DFT results

RbLiHfS3 [Cmcm], hydrogen interstitial (H(i)) / r2SCAN with HSE06 band edges / ε(+/-) − Ev 1.97 eV / Ec − ε(+/-) 0.54 eV
BaZn2(PO4)2 [P21/c], hydrogen interstitial (H(i)) / HSE06 / ε(+/-) − Ev 4.26 eV / Ec − ε(+/-) 1.85 eV